Crystal	Space group	System	measured	Functional	Remark	Result
monoclinic Ni₃Se₄	-	(001)-oriented surface, 10.5 Å film	-	BLYP	doubtful: it includes the strain energy of another functional's geometry	surface energy σ 0.7 J/m²
C15 YIr2	Fd-3m	Hf substituting for Y, 1 in 8	-	vdW-DF	-	electronic density of states near the Fermi level (within about 0.4 eV) 0.735 states/eV per atom
AlB2-type TaB₂	P6/mmm	(112̄0)-oriented surface, 9.3 Å film	bulk TaB2 (P6/mmm): band gap = 0 eV (metallic, no gap)	LDA+SOC	-	calculated electronic band gap 0.0 eV
ordered AlSe₀.₅S₀.₅	Pmn2₁	-	-	DFT-PBE	-	unit-cell parameter a 3.745 angstrom; length of lattice vector b 9.346 angstrom; c-axis lattice parameter 5.801 angstrom; theoretical density 2.698 g/cm³; mean NN distance 2.384 angstrom; closest atom–atom distance 2.318 angstrom
In3PAs2	P3m1	(11-20) surface, 4.3 Å film	-	DFT-PBE	-	electron affinity χ 3.5 eV
AlBN₂	Cm	(010)-oriented surface, 4.1 Å film	-	optB88-vdW	-	valence band maximum below the vacuum level 5.1 eV
GeSi3O8	Immm	(001) surface, 9.1 Å film	-	DFT (LDA)	-	electron affinity χ 5.7 eV
α-Ga2O3	R-3c	Sn substituting for Ga, 1 in 16	undoped Ga2O3 (α, corundum, R-3c): band gap = 5.1 eV	RPBE	-	calculated maximum bandgap in the neighbourhood of the Fermi energy 2.395 eV; calculated energy of the lowest unoccupied state relative to the highest occupied state 0.000 eV
YLuSi₂O₇	C2	-	-	DFT-PBE	doubtful	mh* (harmonic average over directions) 2.598 m₀
zincblende Si₀.₅Ge₀.₅	F4̄3m	(110)-oriented surface, 21.8 Å film, hydrogen-capped	-	HSE06@PBE	-	calculated min. direct gap 1.473 eV
YSc2N3	C2/m	(010) surface, 14.8 Å film	-	RPBE	doubtful: it includes the strain energy of another functional's geometry	surface energy σ 2.1 J/m²
Mg₃Zn₄O₇	R3m	neutral zinc vacancy defect (site 2 of 4), 42-atom cell	-	DFT-PBE	-	total spin moment per cell 1.993 μB; largest local spin magnetic moment μ_spin 0.338 μB